## orthorhombic Ni5CuBi2 [Amm2]
PBE results
remark: doubtful
cell length c: 9.975 Å

## PbZnS2 [P-6m2]
rev-vdW-DF2 results
remark: doubtful
cell length c: 17.00 Å

## alpha-potassium bifluoride [I4/mcm], -1.5% uniaxial strain along [100]
PBE results
cell length c: 6.924 Å
mass density: 2.291 g/cc
mean nearest-neighbor separation: 1.560 Å
distance from hydrogen to the closest atom in its first coordination shell: 1.152 Å
largest H–ligand distance in the first coordination shell: 1.152 Å
average strain perpendicular to the loading direction: 0.474 %
measured: unstrained KHF2 (tetragonal, I4/mcm): a = 5.681, c = 6.824 Å, density 2.37 g/cm³ (298 K)

## tetragonal HfTiZr2O8 [I-42m], +3% biaxial strain in the (100) plane
PBEsol results
cell length c: 10.65 Å
mass density: 6.595 g/cc
mean nearest-neighbor separation: 1.978 Å
distance from titanium to the closest atom in its first coordination shell: 1.855 Å
largest Ti–ligand distance in the first coordination shell: 1.855 Å
perpendicular strain ε⊥ along the (100) normal: -1.967 %

## PdPtTe2 [Pmmm], -1.5% uniaxial strain along [001]
PBEsol results
remark: doubtful
cell length c: 6.670 Å

## hexagonal ordered Si0.5Ge0.5 [P-6m2], +1.6% uniaxial strain along [11-20]
PBE results
cell length c: 13.01 Å
mass density: 3.769 g/cc
mean nearest-neighbor separation: 2.420 Å
distance from silicon to the closest atom in its first coordination shell: 2.391 Å
largest Si–ligand distance in the first coordination shell: 2.438 Å
average strain perpendicular to the loading direction: -0.357 %

## rhombohedral HgGaTe2 [R-3m]
PBEsol results
remark: doubtful
cell length c: 20.84 Å

## Hf3Ru3As2P [P-6], -3% biaxial strain in the (11-20) plane
PBEsol results
cell length c: 3.748 Å
mass density: 12.54 g/cc
mean nearest-neighbor separation: 2.499 Å
distance from hafnium to the closest atom in its first coordination shell: 2.619 Å
largest Hf–ligand distance in the first coordination shell: 3.573 Å
perpendicular strain ε⊥ along the (11-20) normal: 2.936 %

## SnGeTe2 [R-3m], -1% biaxial strain in the (11-20) plane
PBEsol results
cell length c: 20.98 Å
mass density: 6.636 g/cc
mean nearest-neighbor separation: 2.983 Å
distance from germanium to the closest atom in its first coordination shell: 2.945 Å
largest Ge–ligand distance in the first coordination shell: 2.970 Å
perpendicular strain ε⊥ along the (11-20) normal: 0.580 %

## hexagonal B6N5Sb [P-62m]
rev-vdW-DF2 results
remark: doubtful
cell length c: 6.744 Å

## tetragonal lead(IV) sulfide [P42/nmc]
PBE+D3(BJ) results
remark: doubtful
cell length c: 9.289 Å

## SnSi4Ge5 [I-4], +2% uniaxial strain along [100]
r²SCAN results
cell length c: 5.623 Å
mass density: 4.331 g/cc
mean nearest-neighbor separation: 2.430 Å
distance from tin to the closest atom in its first coordination shell: 2.621 Å
largest Sn–ligand distance in the first coordination shell: 2.629 Å
average strain perpendicular to the loading direction: -0.467 %

## defect chalcopyrite zinc thiogallate, -0.5% uniaxial strain along [100]
r²SCAN results
cell length c: 10.41 Å
mass density: 3.788 g/cc
mean nearest-neighbor separation: 2.292 Å
distance from gallium to the closest atom in its first coordination shell: 2.283 Å
largest Ga–ligand distance in the first coordination shell: 2.287 Å
average strain perpendicular to the loading direction: 0.160 %
measured: unstrained ZnGa2S4 (defect chalcopyrite, I-4): a = 5.274, c = 10.44 Å (298 K, structure uncertain); unstrained ZnGa2S4 (thiogallate, I-4): density 3.8 g/cm³

## tetragonal HfZrGeSiO8 [I-4], +2.25% uniaxial strain along [100]
PBE results
cell length c: 10.55 Å
mass density: 6.629 g/cc
mean nearest-neighbor separation: 1.805 Å
distance from zirconium to the closest atom in its first coordination shell: 2.197 Å
largest Zr–ligand distance in the first coordination shell: 2.259 Å
average strain perpendicular to the loading direction: -0.711 %

## tetragonal CdFeO2 [P4/mmm]
PBEsol results
remark: doubtful
cell length c: 3.130 Å

## tetragonal Tl5Bi3 [I4/mcm], +1.5% uniaxial strain along [100]
LDA results
cell length c: 13.84 Å
mass density: 11.73 g/cc
mean nearest-neighbor separation: 3.231 Å
distance from thallium to the closest atom in its first coordination shell: 3.165 Å
largest Tl–ligand distance in the first coordination shell: 3.884 Å
average strain perpendicular to the loading direction: -0.656 %

## hexagonal mercuric oxide [P63mc]
PBEsol results
remark: doubtful
cell length c: 5.533 Å

## hexagonal ZrTaN2 [P-6m2], -0.75% uniaxial strain along [11-20]
PBE results
cell length c: 5.593 Å
mass density: 11.03 g/cc
mean nearest-neighbor separation: 2.227 Å
distance from zirconium to the closest atom in its first coordination shell: 2.293 Å
largest Zr–ligand distance in the first coordination shell: 2.299 Å
average strain perpendicular to the loading direction: 0.177 %

## trigonal TiPb2S4Se2 [P-3m1]
PBE+D3(BJ) results
remark: doubtful
cell length c: 17.24 Å

## trigonal Pt3Au2CuSn6 [P-3m1]
PBE results
remark: doubtful
cell length c: 16.64 Å

## tetragonal Cs2SnCdI6 [P4/m], +1.5% biaxial strain in the (100) plane
PBE results
cell length c: 6.448 Å
mass density: 4.466 g/cc
mean nearest-neighbor separation: 3.255 Å
distance from tin to the closest atom in its first coordination shell: 3.166 Å
largest Sn–ligand distance in the first coordination shell: 3.224 Å
perpendicular strain ε⊥ along the (100) normal: -1.618 %

## NaBa3BiO6 [R-3c], +2% uniaxial strain along [1-100]
LDA results
cell length c: 11.96 Å
mass density: 6.633 g/cc
mean nearest-neighbor separation: 2.284 Å
distance from sodium to the closest atom in its first coordination shell: 2.441 Å
largest Na–ligand distance in the first coordination shell: 2.473 Å
average strain perpendicular to the loading direction: -0.563 %

## Zr2CO [R-3m]
PBEsol results
remark: doubtful
cell length c: 16.10 Å

## tetragonal CoCuAl2 [P4/mmm]
PBEsol results
cell length c: 5.956 Å
mass density: 6.034 g/cc
mean nearest-neighbor separation: 2.482 Å